Computed values

r²SCAN gives Bi substituting for Sn (next to 4 Ge) in Sn2PbSiGe4 (Pm) (12.5% Bi) a DOS within ~0.4 eV of EF of 0.195 states/eV per atom.
LDA predicts that B substituting for Si (site 1 of 5) in CSi5 (P-6m2) (10% B) has a DOS within ~0.4 eV of EF of 0.161 states/eV per atom.
r²SCAN predicts that W12TaMo (P-1) has a DOS within ~0.4 eV of EF of 0.388 states/eV per atom and an alloy formation enthalpy from the C2/m parent compounds W6Mo and W6Ta of -11.69 meV atom⁻¹.
vdW-DF-C09 gives MgYAg (P31m) a DOS within ~0.4 eV of EF of 0.862 states/eV per atom.
RPBE gives germanium substituting for silicon in Ba3Al2Si2 (Immm) (25% Ge doping) a DOS within ~0.4 eV of EF of 0.489 states/eV per atom.
r²SCAN predicts that a neutral missing nickel atom (next to 1 Ge and 2 Si) in Sr2Ni2SiGe (Pmm2) (supercell of 24 atoms) has a DOS within ~0.4 eV of EF of 0.744 states/eV per atom.
PBEsol predicts that a neutral missing carbon atom in Si3CGe2 (P3m1) (supercell of 24 atoms) has a DOS within ~0.4 eV of EF of 0.206 states/eV per atom.
r²SCAN predicts that a neutral missing silicon atom in Pt3Pd3GeSi2 (P31m) (supercell of 27 atoms) has a DOS within ~0.4 eV of EF of 0.330 states/eV per atom.
PBE gives Nb6CN2 (P-31m) a DOS within ~0.4 eV of EF of 0.385 states/eV per atom.
PBE predicts that a neutral Se vacancy (next to 3 Mo) in NbMoSe4 (P-6m2) (24-atom cell) has a DOS within ~0.4 eV of EF of 0.497 states/eV per atom.
r²SCAN gives Zr2W3Ti3Si8 (Pmm2) a DOS within ~0.4 eV of EF of 0.500 states/eV per atom.
rVV10 gives arsenic substituting for tellurium in WVSe2Te2 (P-6m2) (1-in-8 replacement) a DOS within ~0.4 eV of EF of 0.423 states/eV per atom, a spin polarization near EF of -5.59 %, a total magnetic moment per cell of 2.737 μ_B and a largest atomic spin magnetic moment of 0.681 μ_B.
r²SCAN predicts that neutral interstitial cadmium in PdCd3 (Pm-3m) (supercell of 32 atoms) has a DOS within ~0.4 eV of EF of 0.282 states/eV per atom.
SCAN predicts that Hf3Rh3SiGe2 (P-6) has a DOS within ~0.4 eV of EF of 0.494 states/eV per atom.
PBEsol predicts that Hf3Ni2Si3 (Cmcm) has a DOS within ~0.4 eV of EF of 0.502 states/eV per atom.
PBEsol predicts that a neutral missing tungsten atom (8-fold site) in W5Ge3 (P6_3/mcm) (supercell of 32 atoms) has a DOS within ~0.4 eV of EF of 0.654 states/eV per atom.